At the a learned potential, on a structure that the potential relaxed and DFT didn't level, PtBa3O (space group Pnma) shows a MLIP-relaxed volume (no DFT relaxation) of 28.72 Å³ per atom, an E_f (MLIP energy and geometry, not DFT-relaxed) of -1.431 eV atom⁻¹ and a machine-learned force field energy above the hull of competing phases (MLFF-optimised geometry, not optimised by DFT) of 55 meV per atom.
At the a learned potential, on a structure that the potential relaxed and DFT didn't level, Cr2Li4O5 (space group P2_1/m) shows a MLIP-relaxed volume (no DFT relaxation) of 8.37 Å³ per atom, an E_f (MLIP energy and geometry, not DFT-relaxed) of -2.285 eV atom⁻¹ and a machine-learned force field energy above the hull of competing phases (MLFF-optimised geometry, not optimised by DFT) of 28 meV per atom.
According to a learned potential, on a structure that the potential relaxed and DFT didn't, Al4Y2La (space group Immm) has a MLIP-relaxed volume (no DFT relaxation) of 24.11 Å³ per atom, an E_f (MLIP energy and geometry, not DFT-relaxed) of -0.489 eV atom⁻¹ and a machine-learned force field energy above the hull of competing phases (MLFF-optimised geometry, not optimised by DFT) of 21 meV per atom.
According to a learned potential, on a structure that the potential relaxed and DFT didn't, Pt2Pd2Rh4Ge8H (space group Pc) has a MLIP-relaxed volume (no DFT relaxation) of 24.92 Å³ per atom, an E_f (MLIP energy and geometry, not DFT-relaxed) of -0.180 eV atom⁻¹ and a machine-learned force field energy above the hull of competing phases (MLFF-optimised geometry, not optimised by DFT) of 364 meV per atom.
At the a learned potential, on a structure that the potential relaxed and DFT didn't level, Cd2SbPO6 (space group P2_1) shows a MLIP-relaxed volume (no DFT relaxation) of 13.50 Å³ per atom, an E_f (MLIP energy and geometry, not DFT-relaxed) of -1.910 eV atom⁻¹ and a machine-learned force field energy above the hull of competing phases (MLFF-optimised geometry, not optimised by DFT) of -3 meV per atom.
At the a learned potential, on a structure that the potential relaxed and DFT didn't level, La2SiAs2 (space group P6_3/mmc) shows a MLIP-relaxed volume (no DFT relaxation) of 24.97 Å³ per atom, an E_f (MLIP energy and geometry, not DFT-relaxed) of -1.143 eV atom⁻¹ and a machine-learned force field energy above the hull of competing phases (MLFF-optimised geometry, not optimised by DFT) of 264 meV per atom.
At the a learned potential, on a structure that the potential relaxed and DFT didn't level, Ba3BiO (space group Pm-3m) shows a MLIP-relaxed volume (no DFT relaxation) of 31.19 Å³ per atom, an E_f (MLIP energy and geometry, not DFT-relaxed) of -1.697 eV atom⁻¹ and a machine-learned force field energy above the hull of competing phases (MLFF-optimised geometry, not optimised by DFT) of 53 meV per atom.
At the a learned potential, on a structure that the potential relaxed and DFT didn't level, Ir3OsZr2 (space group P-62c) shows a MLIP-relaxed volume (no DFT relaxation) of 16.48 Å³ per atom, an E_f (MLIP energy and geometry, not DFT-relaxed) of -0.672 eV atom⁻¹ and a machine-learned force field energy above the hull of competing phases (MLFF-optimised geometry, not optimised by DFT) of 46 meV per atom.
According to a learned potential, on a structure that the potential relaxed and DFT didn't, Fe12HgO13Cl12 (space group Pm) has a MLIP-relaxed volume (no DFT relaxation) of 21.45 Å³ per atom, an E_f (MLIP energy and geometry, not DFT-relaxed) of -1.400 eV atom⁻¹ and a machine-learned force field energy above the hull of competing phases (MLFF-optimised geometry, not optimised by DFT) of 43 meV per atom.
According to a learned potential, on a structure that the potential relaxed and DFT didn't, Sn3CuNb5 (space group P6_3/mcm) has a MLIP-relaxed volume (no DFT relaxation) of 18.01 Å³ per atom, an E_f (MLIP energy and geometry, not DFT-relaxed) of -0.233 eV atom⁻¹ and a machine-learned force field energy above the hull of competing phases (MLFF-optimised geometry, not optimised by DFT) of 1 meV per atom.
According to a learned potential, on a structure that the potential relaxed and DFT didn't, ordered W0.5Mo0.5Al2 (space group P6_222) has a MLIP-relaxed volume (no DFT relaxation) of 15.20 Å³ per atom, an E_f (MLIP energy and geometry, not DFT-relaxed) of -0.102 eV atom⁻¹ and a machine-learned force field energy above the hull of competing phases (MLFF-optimised geometry, not optimised by DFT) of 162 meV per atom.
According to a learned potential, on a structure that the potential relaxed and DFT didn't, PtSi6P4N12 (space group I-43m) has a MLIP-relaxed volume (no DFT relaxation) of 11.03 Å³ per atom, an E_f (MLIP energy and geometry, not DFT-relaxed) of -0.759 eV atom⁻¹ and a machine-learned force field energy above the hull of competing phases (MLFF-optimised geometry, not optimised by DFT) of 177 meV per atom.
According to a learned potential, on a structure that the potential relaxed and DFT didn't, ordered Ba0.5Sr0.5Cu2 (space group P-6m2) has a MLIP-relaxed volume (no DFT relaxation) of 28.10 Å³ per atom, an E_f (MLIP energy and geometry, not DFT-relaxed) of 0.079 eV atom⁻¹ and a machine-learned force field energy above the hull of competing phases (MLFF-optimised geometry, not optimised by DFT) of 120 meV per atom.
At the a learned potential, on a structure that the potential relaxed and DFT didn't level, NiLaGe (space group P4/nmm) shows a MLIP-relaxed volume (no DFT relaxation) of 20.54 Å³ per atom, an E_f (MLIP energy and geometry, not DFT-relaxed) of -0.725 eV atom⁻¹ and a machine-learned force field energy above the hull of competing phases (MLFF-optimised geometry, not optimised by DFT) of 32 meV per atom.
According to a learned potential, on a structure that the potential relaxed and DFT didn't, Rh3Ru3Li2P5 (space group I-4m2) has a MLIP-relaxed volume (no DFT relaxation) of 14.26 Å³ per atom, an E_f (MLIP energy and geometry, not DFT-relaxed) of -0.671 eV atom⁻¹ and a machine-learned force field energy above the hull of competing phases (MLFF-optimised geometry, not optimised by DFT) of 37 meV per atom.
According to a learned potential, on a structure that the potential relaxed and DFT didn't, NbTiSi3Sb (space group Cmcm) has a MLIP-relaxed volume (no DFT relaxation) of 16.02 Å³ per atom, an E_f (MLIP energy and geometry, not DFT-relaxed) of -0.486 eV atom⁻¹ and a machine-learned force field energy above the hull of competing phases (MLFF-optimised geometry, not optimised by DFT) of 34 meV per atom.